First-principles data

Compound; System; Functional; Remark; ⁶⁷Zn isotropic hyperfine parameter A_iso [MHz]; ⁶⁷Zn hyperfine principal value (smallest in magnitude) [MHz]; Intermediate-magnitude principal component of the zinc-67 hyperfine interaction [MHz]; Largest-magnitude principal value of the ⁶⁷Zn hyperfine tensor [MHz]
glassy InGaZnO4; "Zn atom (neighbours O at 1.89, 1.91 and 2.05 Å; H at 1.82 Å; nearest metal Zn at 3.17 Å; 1.82 Å from the defect) at an O vacancy with one H 2.7 Å away (charge 0; as H on metal; the missing O was bonded to 1 In, 1 Ga and 1 Zn; the metals nearest to the vacant site are In at 2.0 Å, Zn at 2.1 Å, Zn at 2.3 Å, Zn at 3.1 Å and In at 3.2 Å)"; HSE06 on r2SCAN geometries; "not checked against measurements; a learned potential made the glass; the structure isn't a minimum in HSE06; it may ionize in a larger cell; the isotropic part lacks core polarization; this form is never the stable one in HSE06"; 11.2; 8.8; 9.5; 15.4
a-InGaZnO (In:Ga:Zn = 1:3:6); "Zn atom (neighbours O at 1.94, 1.97, 1.98, 2.16 and 2.37 Å; nearest metal Zn at 2.91 Å; 4.36 Å from the defect) at an O vacancy holding one H (charge 0; as H on metal; the missing O was bonded to 1 In, 1 Ga and 2 Zn; nearest metals Ga at 1.9 Å, Zn at 2.0 Å, Zn at 2.3 Å, In at 2.8 Å and Ga at 3.6 Å)"; r2SCAN; "not checked against measurements; a learned potential made the glass; it may ionize in a larger cell; the isotropic part lacks core polarization; this form is never the stable one in HSE06"; 23.7; 22.4; 22.8; 25.9
amorphous oxide of Ga and Zn in the atomic ratio 2:1; "Zn atom (neighbours O at 1.92, 2.07, 2.08 and 2.11 Å; nearest metal Zn at 2.86 Å; 4.23 Å from the defect) at an O vacancy holding one H (charge 0; as H on metal; the missing O was bonded to 2 Ga and 1 Zn; nearest metals Zn at 1.7 Å, Ga at 2.1 Å, Ga at 2.5 Å, Ga at 3.0 Å and Ga at 3.2 Å)"; LAK on r2SCAN geometries; "not checked against measurements; a learned potential made the glass; it may ionize in a larger cell; the isotropic part lacks core polarization; this form is never the stable one in HSE06"; 5.5; 5.3; 5.4; 5.6
amorphous oxide of In and Zn in the atomic ratio 1:5; "Zn atom (neighbours O at 1.95, 1.96, 2.05, 2.12 and 2.45 Å; nearest metal Zn at 2.87 Å; 5.66 Å from the defect) at an O vacancy holding one H (charge 0; as H on metal; the missing O was bonded to 3 In; nearest metals In at 2.1 Å, In at 2.2 Å, In at 2.8 Å, In at 3.5 Å and Zn at 3.6 Å)"; r2SCAN; "not checked against measurements; a learned potential made the glass; it may ionize in a larger cell; the isotropic part lacks core polarization; this form is never the stable one in HSE06"; 8.5; 7.7; 7.9; 9.7
amorphous oxide of Ga and Zn in the atomic ratio 1:5; "Zn atom (neighbours O at 1.94, 1.95 and 1.97 Å; H at 1.79 Å; nearest metal Zn at 3.04 Å; 1.79 Å from the defect) at an O vacancy holding one H (charge 0; as H on metal; the missing O was bonded to 1 Ga and 3 Zn; nearest metals Zn at 1.6 Å, Ga at 1.9 Å, Zn at 2.3 Å, Zn at 2.3 Å and Ga at 3.2 Å)"; r2SCAN; "not checked against measurements; a learned potential made the glass; it may ionize in a larger cell; the isotropic part lacks core polarization; this form is never the stable one in HSE06"; 32.6; 28.2; 29.9; 39.5
a-InGaZnO (In:Ga:Zn = 1:1:4); "Zn atom (neighbours O at 1.91, 2.03 and 2.04 Å; H at 1.73 Å; nearest metal In at 3.13 Å; 1.58 Å from the defect) at an O vacancy holding one H (charge 0; as H on metal; the missing O was bonded to 1 In and 2 Zn; nearest metals Zn at 1.6 Å, In at 2.1 Å, In at 2.5 Å, Ga at 3.0 Å and Zn at 3.0 Å)"; r2SCAN; "not checked against measurements; a learned potential made the glass; the isotropic part lacks core polarization; this form is never the stable one in HSE06"; -9.5; -7.3; -9.3; -11.9
amorphous In-Ga-Zn oxide (In:Ga:Zn = 1:2:1); "Zn atom (neighbours O at 2.01, 2.02, 2.03 and 2.07 Å; nearest metal Ga at 2.73 Å; 2.53 Å from the defect) at an O vacancy holding one H (charge 0; as H on metal; the missing O was bonded to 2 Ga and 1 Zn; nearest metals Ga at 1.7 Å, Ga at 1.9 Å, Zn at 2.6 Å, Ga at 3.0 Å and Ga at 3.2 Å)"; HSE06 on r2SCAN geometries; "not checked against measurements; a learned potential made the glass; it may ionize in a larger cell; the isotropic part lacks core polarization; this form is never the stable one in HSE06"; 95.0; 88.0; 91.0; 106